DFT results

the N-for-Si substitution in the near-interface region of SiO₂ on polar-oriented 4H-SiC (0.6 Å deep in 4H-SiC from interface 2, SiO₂ on the (0001̄) C face, 4-fold C-coordinated site) was studied in TASK (remark: one site in one model; one charge is only metastable; includes a wider rearrangement of the stack; its depth differs with its charge; the same calculation in HSE06 missed its lab check), where its ε(+3/+2) − E_VBM, 4H-SiC equals -1.71 eV and its ε(+2/+1) − E_VBM, 4H-SiC equals -1.34 eV.